compound & symmetry & system & theory & remark & result \\
\hline
tetragonal PtMn$_{8}$ & I4/mmm, tetragonal & - & PBEsol & - & mean density of states in a window of roughly ±0.2 eV centred on E$_{F}$ 1.295 states/eV per atom \\
monoclinic W$_{2}$ReSSe$_{5}$ & Cm, monoclinic & -1.5% isotropic strain within the (001) plane & mBEEF & - & mean density of states in a window of roughly ±0.2 eV centred on E$_{F}$ 0.395 states/eV per atom \\
cubic Cr$_{3}$Ir & Pm$\bar{3}$n, cubic & - & AM05 & - & mean density of states in a window of roughly ±0.2 eV centred on E$_{F}$ 1.442 states/eV per atom \\
hcp Mg & P63/mmc & +3% biaxial strain in the (0001) plane & PBEsol & - & mean density of states in a window of roughly ±0.2 eV centred on E$_{F}$ 0.402 states/eV per atom; average Fermi velocity 10.06 10⁵ m/s \\
tetragonal MnFe$_{2}$Ni & P4/mmm, tetragonal & +1.6% isotropic strain within the (001) plane & PBEsol+SOC & doubtful & mean density of states in a window of roughly ±0.2 eV centred on E$_{F}$ 1.049 states/eV per atom; highest spin magnetic moment among all atomic sites 1.921 Bohr magnetons; max. abs. orbital moment on a single atom 0.047 Bohr magnetons \\
tetragonal Mo$_{2}$Mn & I4/mmm, tetragonal & - & TPSS & not the ground state & mean density of states in a window of roughly ±0.2 eV centred on E$_{F}$ 1.140 states/eV per atom; average Fermi velocity 3.243 10⁵ m/s; spin polarisation of the electronic states near the Fermi level 50.18 %; highest spin magnetic moment among all atomic sites 2.182 Bohr magnetons \\
V3Rh3Co2 & Immm & - & r2SCAN & - & mean density of states in a window of roughly ±0.2 eV centred on E$_{F}$ 0.940 states/eV per atom; spin polarisation of the electronic states near the Fermi level -4.14 %; highest spin magnetic moment among all atomic sites 1.122 Bohr magnetons \\
rhombohedral Fe$_{3}$C & R$\bar{3}$c, rhombohedral & magnetic moments in a 120° arrangement & AM05 & - & mean density of states in a window of roughly ±0.2 eV centred on E$_{F}$ 1.178 states/eV per atom; highest spin magnetic moment among all atomic sites 1.307 Bohr magnetons; relative energy ΔE (FM start = 0) 85.64 meV per Fe atom \\
Ca3ZnO & Pm-3m & - & HSE06 & - & mean density of states in a window of roughly ±0.2 eV centred on E$_{F}$ 0.440 states/eV per atom; elastic constant C$_{44}$ 46.89 GPa \\
monoclinic Zr$_{4}$PtSi$_{4}$ & C2/m, monoclinic & - & r2SCAN & - & mean density of states in a window of roughly ±0.2 eV centred on E$_{F}$ 0.502 states/eV per atom \\
Rh5MgAl4 & P4/mmm & - & HSE12s & - & mean density of states in a window of roughly ±0.2 eV centred on E$_{F}$ 0.135 states/eV per atom \\
tetragonal Ti$_{5}$Ni$_{4}$Pt & P4/mmm, tetragonal & - & r2SCAN+rVV10 & - & mean density of states in a window of roughly ±0.2 eV centred on E$_{F}$ 1.166 states/eV per atom \\
hexagonal WC & P$\bar{6}$m2, hexagonal & -0.75% isotropic strain within the (11$\bar{2}$0) plane & r2SCAN+SOC & - & mean density of states in a window of roughly ±0.2 eV centred on E$_{F}$ 0.136 states/eV per atom; strain energy per atom 3.450 meV per atom; ⟨σ$_{∥}$⟩ (tension positive) -7.049 GPa \\
tetragonal Zr$_{4}$NbC$_{4}$ & I4/m, tetragonal & - & MS1 & - & mean density of states in a window of roughly ±0.2 eV centred on E$_{F}$ 0.467 states/eV per atom \\
Nb2SSeTe2 & P3m1, no. 156 & - & LDA & - & mean density of states in a window of roughly ±0.2 eV centred on E$_{F}$ 0.923 states/eV per atom \\
trigonal Ta$_{2}$VWN$_{4}$ & P3m1, trigonal & -3.6% isotropic strain within the (0001) plane & r2SCAN & - & mean density of states in a window of roughly ±0.2 eV centred on E$_{F}$ 0.221 states/eV per atom; strain energy per atom 69.23 meV per atom; ⟨σ$_{∥}$⟩ (tension positive) -32.36 GPa \\
trigonal Ag$_{2}$Cu$_{7}$ & P$\bar{3}$1m, trigonal & - & PBEsol & - & mean density of states in a window of roughly ±0.2 eV centred on E$_{F}$ 0.286 states/eV per atom; Voigt–Reuss–Hill shear modulus 48.22 GPa; E$_{VRH}$ 130.8 GPa; elastic constant C$_{11}$ 225.7 GPa; elastic constant C$_{12}$ 120.8 GPa; elastic constant C$_{13}$ 105.9 GPa \\
Sc4Au3Cu & P4/mmm & +1.5% biaxial strain in the (001) plane, other dimensions held & r2SCAN & - & mean density of states in a window of roughly ±0.2 eV centred on E$_{F}$ 0.653 states/eV per atom; ⟨σ$_{∥}$⟩ (tension positive) 3.473 GPa \\
monoclinic Na$_{4}$IrS$_{4}$ & C2/m, monoclinic & - & TASK & not the ground state & mean density of states in a window of roughly ±0.2 eV centred on E$_{F}$ 0.231 states/eV per atom; spin polarisation of the electronic states near the Fermi level -98.57 %; highest spin magnetic moment among all atomic sites 1.473 Bohr magnetons \\
TiPt3Li2 & Cmmm & on the lattice of TiPt3Au2 & PBEsol & - & mean density of states in a window of roughly ±0.2 eV centred on E$_{F}$ 0.452 states/eV per atom \\
hexagonal YPt$_{3}$B$_{2}$ & P6/mmm, hexagonal & - & AM05 & - & mean density of states in a window of roughly ±0.2 eV centred on E$_{F}$ 0.595 states/eV per atom \\
orthorhombic Nb$_{3}$InN & Cmcm, orthorhombic & - & HSEsol & - & mean density of states in a window of roughly ±0.2 eV centred on E$_{F}$ 0.498 states/eV per atom \\
hexagonal ZrNi$_{2}$Sn & P6$_{3}$/mmc, hexagonal & constrained to the ZrNi$_{2}$Ge lattice & r2SCAN & - & mean density of states in a window of roughly ±0.2 eV centred on E$_{F}$ 0.694 states/eV per atom \\
tetragonal YCoIn$_{5}$ & P4/mmm, tetragonal & - & LDA & - & mean density of states in a window of roughly ±0.2 eV centred on E$_{F}$ 0.368 states/eV per atom \\
NbLi7 & Fm-3m & - & HSE06 & doubtful: a missing or small moment may come from starting with too little spin, or none & mean density of states in a window of roughly ±0.2 eV centred on E$_{F}$ 1.193 states/eV per atom \\
tetragonal Co$_{3}$NiCu$_{2}$ & P4mm, tetragonal & - & r2SCAN-L & - & mean density of states in a window of roughly ±0.2 eV centred on E$_{F}$ 0.881 states/eV per atom; spin polarisation of the electronic states near the Fermi level -65.28 %; highest spin magnetic moment among all atomic sites 1.750 Bohr magnetons \\
orthorhombic ordered Ta$_{0.75}$Nb$_{0.25}$N & Imm2, orthorhombic & +1% isotropic strain within the (010) plane & r2SCAN & - & mean density of states in a window of roughly ±0.2 eV centred on E$_{F}$ 0.034 states/eV per atom; strain energy per atom 5.397 meV per atom; ⟨σ$_{∥}$⟩ (tension positive) 7.889 GPa \\
Hf$_{2}$CS MAX phase & - & - & HSE06 & - & mean density of states in a window of roughly ±0.2 eV centred on E$_{F}$ 0.138 states/eV per atom \\
orthorhombic NdGeSi & Cmcm, orthorhombic & - & r2SCAN & - & mean density of states in a window of roughly ±0.2 eV centred on E$_{F}$ 0.643 states/eV per atom; spin polarisation of the electronic states near the Fermi level -3.83 %; highest spin magnetic moment among all atomic sites 3.167 Bohr magnetons \\
tetragonal HfZrTaO$_{6}$ & I4mm, tetragonal & - & r2SCAN & - & mean density of states in a window of roughly ±0.2 eV centred on E$_{F}$ 0.541 states/eV per atom \\
tetragonal Zr$_{4}$Mo$_{3}$ & I4/mmm, tetragonal & - & PBEsol & - & mean density of states in a window of roughly ±0.2 eV centred on E$_{F}$ 1.294 states/eV per atom \\
monoclinic Ni$_{2}$Pd & P2/m, monoclinic & - & TM & - & mean density of states in a window of roughly ±0.2 eV centred on E$_{F}$ 1.366 states/eV per atom; spin polarisation of the electronic states near the Fermi level -77.69 %; highest spin magnetic moment among all atomic sites 0.798 Bohr magnetons \\